Q: What does PET-OMat-S (machine-learned potential) give for a neutral Sb vacancy in GaB4P4Sb (I-4) (40-atom cell, from the pure elements)?
A: The ΔE$_{f}$ is 3.42 eV.

Task: estimate the r²SCAN result for Ag2Cr3TaS8 (R-3m).
Answer: DOS within ~0.4 eV of E$_{F}$ 0.095 states/eV per atom, spin polarization P close to the Fermi level 14.85 % and max. atomic spin moment m$_{s}$ 3.007 μB

Q: What does HISS give for the (100) surface of Pt4Cu3 (I4/mmm) (6.8 Å film)?
A: The E$_{vac}$ − E$_{F}$ is 4.78 eV.

Task: estimate the HSE06+D3(BJ) result for a two-dimensional (2D) nanosheet of ReMo$_{2}$Se$_{6}$ (#8) (1-layer slab).
Answer: calculated energy gap 0.00 eV

Task: estimate the r²SCAN result for a substitutional lead impurity at the aluminum site (PbAl) in AlTi$_{2}$ (#139) (1-in-9 replacement).
Answer: ΔE$_{sub}$ 0.91 eV

Task: estimate the PBEsol result for a substitutional palladium impurity at the nickel site (PdNi) (next to 6 Pr and 3 Zn) in ZnNiPr (#189) (with 16.7% palladium).
Answer: DOS within ~0.4 eV of E$_{F}$ 2.585 states/eV per atom, spin polarization P close to the Fermi level 71.05 %, total magnetic moment per cell 12.84 μB and max. atomic spin moment m$_{s}$ 1.917 μB

Q: What does LDA give for the (110) surface of Ti3GeC (Cmcm) (9.1 Å film)?
A: The E$_{vac}$ − E$_{F}$ is 3.35 eV.

Q: What does HSE06 give for NiCuSrF$_{6}$ (#5)?
A: The calculated energy separation between the highest filled and lowest empty states is 4.396 eV and the max. atomic spin moment m$_{s}$ is 1.791 μB.

Q: What does HSE06 give for RuUB$_{4}$(010) surface (#65) (14.0-Å-thick slab)?
A: The DOS within ~0.2 eV of E$_{F}$ is 0.313 states/eV per atom.

Q: What does PBEsol give for a neutral hydrogen interstitial defect (Hᵢ) in NaCs₂AsBr₆ (Fm-3m) (30 atoms/cell)?
A: The maximum host-atom displacement Δr$_{max}$ is 0.575 Å.

Q: What does LDA give for AlIn$_{5}$As$_{6}$ (#157)?
A: The calculated energy separation between the highest filled and lowest empty states is 0.000 eV.

Task: estimate the OFR2 result for Cu substituting for Ag in Ag2V3S6Te (P-62m) (1 in 6) (remark: doubtful: it includes the strain energy of another functional's geometry).
Answer: ΔE$_{sub}$ 0.44 eV